DFT results

Hf0.5Zr0.5O2 in the polar orthorhombic Pca2_1 structure with Y replacing 6.25% and Ge replacing 3.12% of the cations, charge-balanced by vacancies on 1.56% of the O sites, fully relaxed, one Zr15Hf14Y2GeO63 special quasirandom structure (SQS), single-domain, x_1 along the long axis and x_3 along P, with P referenced to fluorite
functional: r²SCAN
remark: not checked against measurements
piezoelectric constant e31: -1.41 C/m²
piezoelectric constant e32: -1.33 C/m²
piezoelectric constant e15: -0.11 C/m²
piezoelectric constant e24: 0.69 C/m²

ordered Hf0.5Zr0.5O2 (Pc), nitrogen at an interstitial site, polar orthorhombic phase, Hf and Zr in alternate (001) planes, charge -3, on the O site with 2 Zr at 2.04 to 2.16 Å and 1 Hf at 2.13 Å, atom: Hf with 6 O at 2.04 to 2.37 Å and 1 N at 2.07 Å, 2.1 Å from the defect
functional: HSE06 ΔSCF on r2SCAN geometries
remark: such values missed their lab check, which had only other elements; metastable, as the same atoms form a lower defect; the frozen core may make Hf's shifts 10 to 20% too large
core-level Hf 4f binding-energy shift (relative to the perfect crystal): -0.70 eV